First-principles data

[rev-vdW-DF2//r2SCAN+rVV10] α-cristobalite SiO2(101) with 4.9 single Si-OH groups per nm², etch step (*O)SiF3 + H2O(g) → *OH + SiF3(OH)(g) (H2O breaking the last Si-O back bond; once the site has reacted with 2 HF), A = 1.63 nm² per surface cell (remark: not checked against measurements): energy of adsorption before the reaction step (negative if bound) = -0.64 eV, reaction energy ΔE = E(separated products) − E(separated reactants) = 0.12 eV, reaction energy to the adsorbed products, referenced to the separated reactants, excluding desorption = -0.32 eV, energy change on desorption of the gaseous product = 0.43 eV
[HSE06-D3(BJ)//r2SCAN+rVV10 with a ωB97M-V cluster correction] Si(111):H with one H bonded to each outermost Si, reaction Si-H* + Hf(NEtMe)4 → Si-Hf(NEtMe)3* + HNEtMe (ligand exchange on a hydrogen-ended surface), lateral cell area of 1.15 nm² (remark: not checked against measurements): energy of adsorption before reaction, with negative values for bound states = -0.86 eV, net reaction energy including product desorption, from separated reactants to separated products = -0.10 eV, reaction energy to the adsorbed product state, referenced to the separated reactants, before desorption = -0.46 eV, ΔE_des of the gaseous product = 0.36 eV